| crystal | system | functional | remark | result |
|---|---|---|---|---|
| Pca2_1 ZrO2 (010) slab in vacuum (6 cation layers) | polar c axis, coverage of 4 H2O per 27 Å² on each face | r2SCAN+rVV10 | not checked against measurements; some molecules are loosely bound and turn easily; sensitive to the arrangement of H | mean d(M–O_4c) on the lower-E_vac face 2.20 Å; mean net Bader charge of O with 4 nearest-neighbor cations at the face with the lower E_vac -1.33 e; average bond length of 2-fold cation-coordinated OH at the termination with the lower vacuum level 2.23 Å; mean q_Bader of OH bound to 2 cations (face with lower E_vac) -0.69 e; mean Bader charge of H2O bound to no cations (at the face with the lower vacuum level) 0.00 e |
| Pca2_1 HfO2 (111) slab in vacuum (5 cation layers) | bulk polarization along c, 1×2 supercell, F⁻ bound to the positive termination and F in place of O on the negative one, 3 of each per 90 Å² cell | r2SCAN+rVV10 | not checked against measurements | average bond length of 4-fold coordinated O at the negative polar surface 2.17 Å; ⟨q_Bader⟩ of O bound to 4 cations at the P− face -1.33 e |
| slab model of the monoclinic Hf0.5Zr0.5O2 (111) surface (P21/c, free-standing, 5 cation layers) | alternating Hf and Zr planes, 1 HCl adsorbed per 49 Å² cell on each surface | r2SCAN+rVV10 | not checked against measurements; sensitive to the arrangement of H | mean d(M–O_4c) on the lower-E_vac face 2.20 Å; mean net Bader charge of O with 4 nearest-neighbor cations at the face with the lower E_vac -1.34 e; average bond length of 2-fold cation-coordinated OH at the termination with the lower vacuum level 2.13 Å; mean q_Bader of OH bound to 2 cations (face with lower E_vac) -0.69 e |
| a free-standing (0001) film of 4 cation layers cut from layered hexagonal (P63/mmc) ZnO | indexed on a 3.4 × 3.4 × 4.4 Å cell, bare | r2SCAN+rVV10 | not checked against measurements | ⟨M–O⟩ bond length of 4-coordinated surface O atoms 2.04 Å; mean Bader charge qB of μ_4-O at the surface -1.26 e |
| free-standing α-Al2O3(11-20) slab (corundum, R-3c) with 6 cation layers | indices for (a, b, c) = (4.8, 4.8, 13.0) Å, 5 H2O(ads) per 36 Å² on each side | r2SCAN+rVV10 | not checked against measurements | ⟨M–O⟩ bond length of 4-coordinated surface O atoms 1.90 Å; mean Bader charge qB of μ_4-O at the surface -1.68 e; average bond length of surface OH bonded to 1 metal atom 1.81 Å; average q_Bader of surface OH bound to 1 cation -0.80 e; ⟨M–OH⟩ bond length for surface OH shared by 2 metal centers 1.85 Å; average Bader charge per surface OH group with 2 cation neighbors -0.85 e |